Simulation summary

## GaN(0001), with three F for every four top Ga atoms, after replacing 3.8 N per nm² by 3 F each, reaction N(surface) + 3 HF(g) → 3 F(surface) + NH3(g), 1.05 nm² cell
rev-vdW-DF2//r2SCAN+rVV10 results
remark: not checked against measurements; a rebuilt layer, which a real surface needn't reach; the polar slab has an unscreened field
mean reaction energy between zero coverage and this coverage: -2.22 eV
incremental reaction energy, averaged from 2.9 per nm² up to this coverage: -1.69 eV

## F adsorbed on clean Si(111)-2×2 (adatom and rest-atom structure), 5.2 atoms/nm², reaction HF(g) → F(surface) + 1/2 H2(g), 1.53 nm² cell
RPBE//r2SCAN+rVV10 results
remark: r2SCAN+rVV10 missed its lab check on metals; a rebuilt layer, which a real surface needn't reach
mean reaction energy between zero coverage and this coverage: -1.62 eV

## rearranged form of fluorinated α-Al2O3(1-102), with terminal F and bridging F, after replacing 0.8 O per nm² by 2 F each, reaction O(surface) + 2 HF(g) → 2 F(surface) + H2O(g), 1.22 nm² cell
RPA@PBEsol//r2SCAN+rVV10 results
remark: not checked against measurements; a rebuilt layer, which a real surface needn't reach
mean reaction energy between zero coverage and this coverage: -1.43 eV

## initially bare Rh(111), after adsorbing 4.0 N per nm², reaction N(g) → N(surface), 0.75 nm² cell
r2SCAN+rVV10 results
remark: this method missed its lab check; its electronic state is in doubt; r2SCAN+rVV10's magnetism here may be an artefact
mean reaction energy between zero coverage and this coverage: -5.29 eV

## ZrN (100) surface, bare before adsorption, with 1.2 × 10¹⁴ I atoms/cm² adsorbed, reaction 1/2 I2(g) → I(surface), 0.84 nm² cell
RPBE//r2SCAN+rVV10 results
remark: not checked against measurements
mean reaction energy between zero coverage and this coverage: -2.15 eV

## Ge(111) with one H on every top Ge atom after H→F exchange of 0.8 per nm², reaction H(surface) + 1/2 F2(g) → F(surface) + 1/2 H2(g), 1.25 nm² cell
RPBE//r2SCAN+rVV10 results
remark: r2SCAN+rVV10 missed its lab check on metals
mean reaction energy between zero coverage and this coverage: -3.04 eV

## initially unpassivated ruthenium (10-10) surface with chlorine adsorbed to an areal density of 6.5 atoms/nm², reaction Cl(g) → Cl(surface), 0.92 nm² cell
RPBE//r2SCAN+rVV10 results
remark: r2SCAN+rVV10 missed its lab check; r2SCAN+rVV10's magnetism here may be an artefact
mean reaction energy between zero coverage and this coverage: -3.23 eV